Simulation summary

Compound & Case & Theory & Remark & Ga 2p BE shift vs. mean Ga BE of the defect-free film [eV] \\
\hline
a-InGaZnO4 cooled at a rate of 270 × 10¹² K/s & Ga atom (neighbours O at 1.79, 1.83, 1.85 and 1.99 Å; nearest metal Ga at 2.72 Å; 3.15 Å from the defect) at an O vacancy (charge +2; the missing O was bonded to 2 In and 1 Ga; nearest metals In at 2.6 Å, In at 2.6 Å, Zn at 2.8 Å, In at 2.9 Å and Ga at 3.1 Å) & r2SCAN ΔSCF & not checked against measurements; a learned potential made the glass; without the cell's charged background, about 0.2 eV higher per unit of positive charge & 0.87 \\